DFT results

With DFT (LDA), we obtain for Ta2W2Cu (I4/mmm) a N(E) within ~0.2 eV of E_F of 0.631 states/eV per atom.

With DFT-r2SCAN, we obtain for Cr₅Pt (#65) (remark: doubtful) a magnetic moment of 0.6 Bohr magnetons per atom.